Computed values

* the first transition state in the aqueous cleavage of the Ge-Ge bond of Ge(GeH3)(OH)2-GeH3 (a cluster model of germanium) by HF2⁻, 6 further explicit waters, etchant at 1 mol/L, associative path; at this point: Ge-F forms and 2 H transfers: ωB97M-V/SMD//B3LYP-D4 WBI of the Ge–Ge bond to the leaving group 0.94, q_IAO(central Ge) 0.91 e, charge of the departing Ge atom in the intrinsic atomic orbital basis 0.28 e, bond order (Wiberg) of the nascent Ge–F bond 0.10